Computed values

Within r²SCAN+rVV10, ThOS(001) covered by cubic PbTiO<sub>3</sub>(100) is found to have a work of separation of 0.85 J/m^2, a minimum atom–atom distance between film and substrate of 2.62 Å and an interface dipole (ID) of 0.55 eV.

LaSn<sub>3</sub>(110) covered by TaIr<sub>3</sub>(110) was studied in r²SCAN+rVV10, where its work of separation equals 3.55 J/m^2, its minimum atom–atom distance between film and substrate equals 2.61 Å and its Φ(TaIr<sub>3</sub>) − Φ(LaSn<sub>3</sub>) equals 0.42 eV.

Within r²SCAN+rVV10, P21/m Ta2Se3(10-1) on F-43m CdSe(110) (remark: this method failed a lab check: work of separation) is found to have a work of separation of 0.28 J/m^2.

AgI(110) covered by α-W(110) was studied in r²SCAN+rVV10 (remark: this method failed a lab check: work of separation), where its work of separation equals 1.50 J/m^2.

Hf(0001) on top of In<sub>2</sub>O<sub>3</sub>(110) (bixbyite type) was studied in r²SCAN+rVV10 (remark: the interface didn't stay intact; this method failed its lab check), where its work of separation equals 5.13 J/m^2, its min(W<sub>sep</sub>, 2γ_metal) equals 4.33 J/m^2 and its equilibrium wetting angle θ<sub>eq</sub> equals 0 deg.

Fd-3m Pd13Te3(100) on Fm-3m PbSe(100) was studied in r²SCAN+rVV10 (remark: this method failed a lab check: work of separation), where its work of separation equals 1.47 J/m^2.

Within r²SCAN+rVV10, Hf<sub>3</sub>Al<sub>3</sub>C<sub>5</sub>(0001) covered by TaB<sub>2</sub>(10-11) is found to have a work of separation of 2.95 J/m^2, a minimum atom–atom distance between film and substrate of 2.14 Å and a Φ(TaB<sub>2</sub>) − Φ(Hf<sub>3</sub>Al<sub>3</sub>C<sub>5</sub>) of 1.26 eV.

BaSrTi<sub>2</sub>O<sub>6</sub>(100) [perovskite (110)] covered by cubic La<sub>2</sub>O<sub>3</sub>(110) was studied in r²SCAN+rVV10, where its work of separation equals 1.29 J/m^2, its minimum atom–atom distance between film and substrate equals 1.87 Å and its interface dipole (ID) equals -2.04 eV.

Within r²SCAN+rVV10, AgAlS<sub>2</sub>(101) covered by Al(110) (remark: this method failed a lab check: work of separation) is found to have a work of separation of 1.36 J/m^2.

Mg<sub>2</sub>GeO<sub>4</sub>(110) covered by LiZn(110) was studied in r²SCAN+rVV10 (remark: this method failed a lab check: work of separation), where its work of separation equals 2.74 J/m^2.

cubic CdS(111)A covered by InSe(0001) [P6<sub>3</sub>/mmc] was studied in r²SCAN+rVV10, where its work of separation equals 0.37 J/m^2, its minimum atom–atom distance between film and substrate equals 3.03 Å and its interface dipole (ID) equals -0.39 eV.

Within r²SCAN+rVV10, LaCuOSe(101) covered by AgScSe<sub>2</sub>(10-12) is found to have a work of separation of 1.49 J/m^2, a minimum atom–atom distance between film and substrate of 1.98 Å and an interface dipole (ID) of 0.76 eV.

GaSe(0001) [P6<sub>3</sub>/mmc] covered by WS<sub>2</sub>(0001) was studied in r²SCAN+rVV10, where its work of separation equals 0.25 J/m^2, its minimum atom–atom distance between film and substrate equals 3.52 Å and its interface dipole (ID) equals 0.05 eV.

Within r²SCAN+rVV10, Pb<sub>2</sub>ZrTiO<sub>6</sub>(110) [perovskite (100)] covered by InPS<sub>4</sub>(100) is found to have a work of separation of 0.29 J/m^2, a minimum atom–atom distance between film and substrate of 2.76 Å and an interface dipole (ID) of -0.31 eV.

Within r²SCAN+rVV10, Rh<sub>2</sub>O<sub>3</sub>(100) covered by BiO<sub>2</sub>(100) is found to have a work of separation of 1.32 J/m^2, a minimum atom–atom distance between film and substrate of 2.15 Å and an interface dipole (ID) of -0.99 eV.

Cs(110) covered by RuAl(110) was studied in r²SCAN+rVV10, where its work of separation equals 1.10 J/m^2, its minimum atom–atom distance between film and substrate equals 2.93 Å and its Φ(RuAl) − Φ(Cs) equals 2.67 eV.